First-principles data

| Crystal | System | Method | Remark | Vertical distance from the center of mass (COM) to the sheet's midplane [Å] | in-plane distance from the molecule's centre of mass to the defect centre [Å] | Angle between the line from the molecule's N to the mean of its H and the normal that points away from the sheet [degrees] | Bader charge q of the molecule [e] | Shortest N(molecule)–Mo(sheet) distance [Å] | Shortest H(molecule)–Mo(sheet) distance [Å] |
|---|---|---|---|---|---|---|---|---|---|
| one NH3 molecule on free-standing trigonal-prismatic (1H) monolayer MoS2 with a vacancy cluster of one Mo and all six surrounding S | chemisorbed | r2SCAN+rVV10 | one such state, which may not be the lowest | 1.56 | 1.45 | 49 | 0.04 | 2.39 | 2.38 |